Mn2Fe2Pt4B (P4/mmm); r2SCAN meta-GGA; density: 13.73 g/cm³; energy above competing phases: 159 meV/atom; cohesive energy: 5.32 eV/atom; states at Fermi level: 0.46 per eV per atom